Calculated properties

* MgO in Fm-3m, cubic, Ni_{Mg} defect, charge +1, spin 1/2, about D4h symmetry, nucleus: Ni with 6 O at 1.94 to 2.13 Å, part of the defect and with the most spin: HSE06 hybrid DFT (remark: transition-metal guests' couplings missed their lab check; the orbital term is left out, and may be large) axial ⁶¹Ni hyperfine coupling b (A∥ = a + 2b) -69.3 MHz
* α-Al2O3 in R-3c, rhombohedral, Ni_{Al} defect, charge -1, spin 1, about C3 symmetry, nucleus: Ni with 6 O at 1.98 to 2.07 Å, part of the defect and with the most spin: DD-PBE0 on HSE06 geometries (remark: transition-metal guests' couplings missed their lab check; the orbital term is left out, and may be large) axial ⁶¹Ni hyperfine coupling b (A∥ = a + 2b) 2.45 MHz
* monoclinic ZrO2 in P21/c, monoclinic, Ni_{Zr} defect, charge +1, spin 1/2, about C1 symmetry, nucleus: Ni with 6 O at 1.84 to 2.05 Å, part of the defect, 1.93 Å from the atom with the most spin: r2SCAN on HSE06 geometries (remark: transition-metal guests' couplings missed their lab check; a lower, rearranged state exists; the orbital term is left out, and may be large) axial ⁶¹Ni hyperfine coupling b (A∥ = a + 2b) -1.80 MHz
* cubic BN, Ni_{B} defect, charge -1, spin 1, about Cs symmetry, nucleus: Ni with 4 N at 1.81 to 1.82 Å, part of the defect and with the most spin: HSE06 hybrid DFT (remark: transition-metal guests' couplings missed their lab check; the orbital term is left out, and may be large) axial ⁶¹Ni hyperfine coupling b (A∥ = a + 2b) 20.4 MHz